First-principles data

the aqueous cleavage of the Sc-O bond of Sc(OH)2(H2O)-OSc(OH)2(H2O) (a cluster model of Sc2O3) by F⁻, 3 further explicit waters, etchant at 1 mol/L, a path on which the metal first binds the new group
functional: ωB97M-V/SMD//B3LYP-D4
remark: this method missed its lab check; the metal has fewer neighbors than in many solids, so may react far more easily than its film; the metal may hold too few waters; ωB97M-V's barriers on metals are below measured ones; forms with a further bridge, which can be much lower, were left out
electronic part (gas phase) of the Gibbs activation barrier at 25 °C: -2.7 kJ mol⁻¹
continuum solvation correction ΔΔG_solv to the free-energy barrier at 25 °C: 42.8 kJ mol⁻¹
ZPE contribution to ΔG‡ at 25 °C: 3.3 kJ mol⁻¹
thermal enthalpy component of the free energy barrier at 25 °C: -4.5 kJ mol⁻¹
−TΔS contribution to ΔG‡ at 25 °C: 8.7 kJ mol⁻¹

Cl-terminated Si(100)-(2×1) (one Cl per dimer atom), O atom (in O2S; bonded to S) of reacted SO2 (inserted into a surface Si-Si bond), surface coverage 0.85 nm⁻²
functional: r2SCAN+rVV10
remark: other products may be lower
bond distance R(O–S): 1.48 Å
height h above the top non-H atom of the adsorbate-free slab: -0.2 Å

bare Ru(0001), trimethylaluminium adsorbed, 1.01 nm² cell
functional: r2SCAN+rVV10
Δμ per cell on adsorption (positive for positive end outward): 0.57 e Å
adsorbate-induced work function shift: -1.05 eV
ZPE correction to the adsorption energy: 0.01 eV
harmonic-limit adsorption entropy at 250 °C, 1 bar: -210 J/(mol K)

clean Cu(111), (cyclopentadienyl)tris(dimethylamido)hafnium adsorbed on a full inhibitor layer of benzenethiol (bound by PhSH → C6H5S* + ½ H2; 5.4 per nm²), cell footprint 1.48 nm²
functional: r2SCAN+rVV10
remark: not checked against measurements
molecular adsorption energy (negative if bound): -0.65 eV

W2B (#140), geometry optimized at the r²SCAN level
functional: LAK + Boltzmann transport with a constant mean free path
remark: the same calculation in r2SCAN missed its lab check; the lattice has imaginary phonons at 295 K in one or more functionals
weak-field ordinary Hall coefficient at 295 K with the magnetic field along the a axis: -2.62 ×10⁻¹⁰ m³/C
low-field ordinary R_H (295 K, H ∥ c): -0.732 ×10⁻¹⁰ m³/C
ordinary ⟨R_H⟩ (295 K, B → 0, orientation average): -1.99 ×10⁻¹⁰ m³/C

gas-phase dissociative electron attachment e⁻ + Ta(OMe)2 → Ta(OMe) + OCH3⁻
functional: B2GP-PLYP-D3(BJ)//ωB97X-D3(BJ)
remark: not checked against measurements; a ground state's spin is unsure; spin-contaminated
thermodynamic threshold (T = 0 K): 4.17 eV

pseudomorphic Zn overlayer on Ru(0001), 3 ML thick
functional: r2SCAN+rVV10
Φ: 4.48 eV
nearest-neighbour distance between first-layer atoms and substrate Ru atoms: 2.66 Å
mean Bader charge per first-layer atom: 0.11 e
top-layer spin magnetic moment per atom (Hirshfeld, absolute value): 0.00 μB

amorphous In-Ga-O with In:Ga = 3:1, 10 non-hydroxyl O atoms (those within 4 Å of the defect) at interstitial H (charge -1; as a hydroxyl; nearest metals In at 2.6 Å, In at 2.6 Å, In at 3.2 Å, Ga at 3.2 Å and In at 3.3 Å)
functional: r2SCAN
remark: not checked against measurements; a learned potential made the glass; it may ionize in a larger cell; metals trap two of the electrons, and in HSE06 such forms are almost never as stable as charge +1; without the cell's charged background, about 0.2 eV higher per unit of positive charge
average O 1s XPS binding-energy shift (initial-state approximation, referenced to the same atoms without the defect): -0.04 eV

Al2O3 on As-terminated In0.5Ga0.5As(001), As dangling bond (backed by one Al, one Ga and one In) (charge +1; 0.9 Å into the In0.5Ga0.5As from the interface; nearest its centre are As at 0.0 Å, As at 2.5 Å and Ga at 2.6 Å) in a stack
functional: PBEsol on HSE06 geometries
remark: atoms' shifts narrowly missed their lab check; one small model of the interface; the alloy is an ordered stand-in; atoms move off their sites; the defect has rebonded away from its first site
initial-state As 3d binding energy shift due to the defect, for a single atom 0.0 Å from the defect centre: 0.45 eV
initial-state As 3d binding energy shift due to the defect, for a single atom 2.5 Å from the defect centre: 1.27 eV
initial-state Ga 2p binding energy shift due to the defect, for a single atom 2.6 Å from the defect centre: 0.23 eV
initial-state In 3d binding energy shift due to the defect, for a single atom 2.8 Å from the defect centre: 0.08 eV
initial-state Al 2p binding energy shift due to the defect, for a single atom 2.9 Å from the defect centre: 0.38 eV
initial-state Al 2p binding energy shift due to the defect, for a single atom 3.0 Å from the defect centre: 0.37 eV

an interstitial O2 molecule in amorphous Ga-Zn oxide (Ga:Zn = 1:5), at a site beside a void where it rests at charge 0 as a triplet O2 molecule, with O bonded to Zn at 2.44 Å, and O bonded to Zn at 2.40 Å
functional: DD-PBE0
remark: a learned potential made the glass; not checked against measurements, and a related check on crystals missed; one site in one model
effective Hubbard correlation energy U of the defect: 0.14 eV

Os (P63/mmc), r2SCAN structure
functional: r2SCAN + SOC + Boltzmann transport with a constant mean free path
remark: not checked against measurements
transverse orbital magnetoresistance Δρ/ρ at Bλ = 100 T nm (averaged over three axes): 0.23 %
transverse orbital magnetoresistance Δρ/ρ at Bλ = 1000 T nm (averaged over three axes): 9.7 %
longitudinal orbital magnetoresistance Δρ/ρ at Bℓ = 100 T nm, averaged over three axes: 0.044 %
longitudinal orbital magnetoresistance Δρ/ρ at Bℓ = 1000 T nm, averaged over three axes: 2.1 %

amorphous In-Ga-Zn oxide (In:Ga:Zn = 5:1:3), In atom (bonded to 6 O at 2.09 to 2.35 Å), defect-free, quenched sample 4
functional: r2SCAN with semicore states
remark: such values missed their lab check, which had only other elements; a learned potential made the glass
¹¹⁵In nuclear quadrupole coupling constant (C_Q): -126 MHz

diamond-cubic Ge (Fd-3m), Y on Ge's site, charge -1, Y relaxed off the site, no free-carrier scattering, 1e20 defects/cm³
functional: PBEsol (partly with r2SCAN force constants) + T-matrix and Boltzmann transport
remark: the same calculation in r2SCAN missed its lab check on dopants that give free carriers; from a small supercell, whose images affect the defect strongly; the host's gap nearly or wholly closes in this functional; rough, as an atom is too loosely held to be harmonic; rough, as it relaxed to another structure than r2SCAN's; that move may be an artifact of one k-point; rough, as its distortion may be an artifact of one k-point
average inverse relaxation time for phonon-defect scattering at 0.5 THz (force-constant change ΔK only): 0.67 ns⁻¹
average inverse relaxation time for phonon-defect scattering at 1 THz (force-constant change ΔK only): 69 ns⁻¹
average inverse relaxation time for phonon-defect scattering at 1.5 THz (force-constant change ΔK only): 100 ns⁻¹
average inverse relaxation time for phonon-defect scattering at 2 THz (force-constant change ΔK only): 110 ns⁻¹
average inverse relaxation time for phonon-defect scattering at 3 THz (force-constant change ΔK only): 110 ns⁻¹
average inverse relaxation time for phonon-defect scattering at 4 THz (force-constant change ΔK only): 100 ns⁻¹

amorphous In-Ga-O with In:Ga = 1:1, O atom (neighbours Ga at 1.87 Å (which has 3 O), Ga at 1.88 Å (4 O), In at 2.21 Å (6 O); 2.9 Å from the defect) at an O vacancy (charge +1; the missing O was bonded to 3 In and 1 Ga; nearest metals Ga at 1.8 Å, In at 2.3 Å, In at 2.6 Å, In at 2.7 Å and Ga at 3.6 Å)
functional: HSE06 on r2SCAN geometries
remark: a learned potential made the glass; this form is never the stable one in HSE06
l = 0 component of the spin population in the atom's PAW augmentation sphere: 0.007 electrons
l = 1 projected spin population in the atom's PAW augmentation sphere: 0.052 electrons

α-cristobalite SiO2(101) with single silanols (one OH per surface Si) at 4.9 per nm², reaction O-Hf(OMe)3* + H → O-Hf(OMe)2* + MeOH (ligand's removal by a hydrogen atom; following O-H* + Hf(OMe)4 → O-Hf(OMe)3* + MeOH; the grafted Hf is bonded to one O and one OH of the surface), cell cross-section 1.63 nm² parallel to the surface
functional: RPBE//r2SCAN+rVV10
remark: not checked against measurements
adsorption energy before reaction (negative if bound): 0.00 eV
energy of reaction between isolated reactants and isolated products: 0.44 eV
reaction energy excluding product desorption (separated reactants to adsorbed products): 0.29 eV
energy cost of desorbing the gaseous product from the surface: 0.15 eV

gas-phase dissociative ionization e⁻ + ZnEt(OtBu) → Zn(OtBu)⁺ + C2H5 + 2 e⁻
functional: B2GP-PLYP-D3(BJ)//ωB97X-D3(BJ)
remark: not checked against measurements
thermodynamic threshold (T = 0 K): 10.89 eV

the reactant complex of the gas-phase ligand exchange WF6 + Al(CH3)2Cl → WClF5 + Al(CH3)2F, singlet
functional: r2SCAN-D4//ωB97X-D3(BJ)
remark: not checked against measurements
enthalpy minus the summed enthalpies of the isolated reactants, all at 298 K: -22.6 kJ mol⁻¹

L21 SnCuRh2
functional: PBEsol
remark: not checked against measurements
electron-phonon coupling constant λ: 0.0983
transport electron-phonon coupling constant λ_tr: 0.107
ω_log: 12.9 meV

Si3N4 with an overlayer of SiO2 (model 2), N atom (bonded to 3 Si at 1.72 to 1.74 Å; 0.4 Å into the amorphous SiO2 from the interface) in a stack
functional: PBEsol ΔSCF on HSE06 geometries
remark: atoms' shifts narrowly missed their lab check; one small model of the interface; includes this model's interface dipole
N 1s XPS peak shift towards higher binding energy from the average position inside the amorphous Si3N4: 0.34 eV
initial-state N 1s core-level shift with respect to the average line position inside the a-Si3N4: -0.02 eV
ΔBE(N 1s) from final-state screening (vs. a-Si3N4 interior average): 0.36 eV

Zn/Si co-substituted wurtzite AlN with cation-site fractions of 16.7% Zn and 16.7% Si, fully relaxed, single Al32Zn8Si8N48 SQS
functional: PBEsol
static dielectric tensor component ε_11 = ε_22 at constant strain (3 ∥ c): 9.08
ε_zz (static, z ∥ c) at constant strain: 10.36

isolated neutral V–As atom pair, lowest electronic state found, relative to the separated-atom limit
functional: scalar-relativistic PBE0
remark: not checked against measurements
interaction energy at a separation of 0.25 Å: 8142.4 eV
interaction energy at a separation of 0.3 Å: 5294.3 eV
interaction energy at a separation of 0.35 Å: 3647.0 eV
interaction energy at a separation of 0.4 Å: 2559.3 eV
interaction energy at a separation of 0.45 Å: 1775.6 eV
interaction energy at a separation of 0.5 Å: 1264.2 eV

amorphous In-Ga-Zn-O (In:Ga:Zn = 4:1:1), In atom (bonded to 5 O and 1 H; to 6 O without the defect; 1.93 Å from the defect) at an O vacancy holding one H (charge -1; as H on metal; the missing O was bonded to 2 In and 2 Ga; nearest metals Ga at 1.8 Å, Ga at 2.2 Å, In at 2.3 Å, In at 2.3 Å and Ga at 3.4 Å)
functional: HSE06 on r2SCAN geometries
remark: such values missed their lab check, which had only other elements; a learned potential made the glass; the structure isn't a minimum in HSE06; it may ionize in a larger cell; metals trap two of the electrons, and in HSE06 such forms are almost never as stable as charge +1
¹¹⁵In nuclear quadrupole coupling constant (C_Q): 176 MHz

non-crystalline InGaZnO4, O atom (neighbours Ga at 1.86 Å (which has 4 O), Zn at 1.95 Å (4 O), In at 2.10 Å (5 O)), quenched sample no. 1, free of defects, convolved with a 1 eV broadening function, energies calibrated on the observed peak of ZnO
functional: r2SCAN with half a core hole
remark: such values missed their lab check; a learned potential made the glass
onset energy of the oxygen K-edge NEXAFS spectrum at the 0.25 Mb level: 531.54 eV
intensity-weighted mean energy of the O K-edge absorption (528–548 eV): 538.94 eV
O K-edge XAS peak position (1st of 3 peaks): 534.5 eV
E_peak (O K-edge XAS, 2nd of 3 peaks): 538.8 eV
position of the 3rd of 3 oxygen K-edge X-ray absorption peaks: 541.2 eV

SiI3OCH3 on the Si-terminated (10-12) surface of TaSi2
functional: rev-vdW-DF2
closest I(ads)–Ta(surf) contact: 3.08 Å
intramolecular C–H bond length of the adsorbed species: 1.10 Å
intramolecular C–O bond length of the adsorbed species: 1.44 Å
intramolecular O–Si bond length of the adsorbed species: 1.64 Å
d_max(Si-I) within the adsorbate: 2.55 Å